{"compound": "YTaRh₂Sb₂", "space_group": "Pmn2₁", "method": "r²SCAN", "energy separation between the two highest valence bands [eV]": 0.08}
{"compound": "Mg₂NiPdAs₂", "space_group": "Ibam", "method": "r²SCAN", "average atomic basin volume of magnesium from Bader analysis [Å^3]": 6.2, "average atomic basin volume of nickel from Bader analysis [Å^3]": 13.2, "average atomic basin volume of palladium from Bader analysis [Å^3]": 19.3, "average atomic basin volume of arsenic from Bader analysis [Å^3]": 27.4}
{"compound": "BSCCO-2223 (Sr₂Ca₂Bi₂Cu₃O₁₀)", "method": "r2SCAN+U", "E_f [eV/atom]": -1.91}
{"compound": "La₂Cu₃Si", "space_group": "Fmmm", "method": "r²SCAN", "B_0 [GPa]": 78}